DD-RSH-CAM predicts that Si incorporated on the In sublattice (SiIn) in Al1 In1 P2 [P-4m2] (remark: this charge state isn't settled) has a r_min(Si–P), charge state q = +1 of 2.30 Å, a Si off-site displacement, q = +1 of 0.03 Å, a r_min(Si–P), charge state q = 0 of 2.30 Å and a Si off-site displacement, q = 0 of 0.01 Å.